Simulation summary

Task: estimate the DFT-PBEsol result for a (10-10)-oriented CuPt3 surface (R-3m) (film thickness 5.5 Å).
Answer: mean NN distance 2.566 Å, film thickness t from the outermost nuclear positions 4.640 Å and closest atom–atom distance 2.493 Å